DFT results

C1 Ga1 Sc2 (R3m, rhombohedral)
functional: rMS-RPBEl
formation energy per atom: -0.54 eV/atom

Be5 Cu1 (F-43m, cubic)
functional: HSE06
formation energy per atom: -0.05 eV/atom

Au1 Co1 In3 (P3m1, trigonal)
functional: optB86b-vdW
formation energy per atom: -0.04 eV/atom

Co1 I6 Sn2 (C2/m, monoclinic)
functional: rVV10
formation energy per atom: -0.68 eV/atom

CaMg2Al2 (I4/mmm)
functional: LDA
formation energy per atom: -0.12 eV/atom

Mg3 S4 Se2 Zn3 (P3m1, trigonal)
functional: r2SCAN
formation energy per atom: -1.27 eV/atom

In1 Ni1 Sn1 (F-43m, cubic)
functional: WC
formation energy per atom: -0.24 eV/atom

LaYO3 (P63/mmc)
functional: PBEsol
formation energy per atom: -3.53 eV/atom

Si2 Ta1 W1 (P-6m2, hexagonal)
functional: HSE06
remark: doubtful: it includes the strain energy of another functional's geometry
formation energy per atom: -0.18 eV/atom

ZnC4H4Se4 (C2)
functional: MACE-MPA-0 (machine-learned potential)
formation energy per atom: 0.02 eV/atom

Ti5Pd3 (P4/mmm)
functional: PBEsol
formation energy per atom: -0.47 eV/atom

Ba1 Br6 Cs1 Sb1 (P312, trigonal)
functional: LDA
remark: doubtful: it relaxed to a cell whose proportions differ from the given one's by over 8%
formation energy per atom: -1.66 eV/atom

Nb2TaRh (P4/mmm)
functional: HSE06
formation energy per atom: -0.30 eV/atom

Li1 S1 Te1 Y1 (P3m1, trigonal)
functional: LDA+SOC
formation energy per atom: -1.63 eV/atom

P2 Pt3 (P-4m2, tetragonal)
functional: r2SCAN
formation energy per atom: -0.28 eV/atom

B1 C1 Cs1 (P-6m2, hexagonal)
functional: LDA
formation energy per atom: 0.53 eV/atom